DFT results

gaseous tris(methylcyclopentadienyl)scandium (Sc(MeCp)3), Sc atom (bonded to 15 C), gas phase, single molecule
functional: r2SCAN+rVV10
shortest Sc–C bond length: 2.50 Å
longest Sc–C bond length: 2.67 Å